Computed values

| Compound | Method | Activation energy for diffusion of matrix atoms in the solute-covered GB [eV] | Grain-interior solute concentration [at%] | Segregation energy ΔE_seg [eV] | log10 TTF (hours) |
|---|---|---|---|---|---|
| polycrystal of Cu + 0.176% Nb with 60 nm grains separated by Σ5(310) boundaries | VASP (PBEsol) with Borisov's relation | 1.36 | 0.000 | -1.38 | 5.12 |
| polycrystal of Cu + 0.225% Ti with 30 nm grains separated by Σ5(310) boundaries | Our DFT code (PBE) with saddles | 1.28 | 0.000 | -0.877 | 2.60 |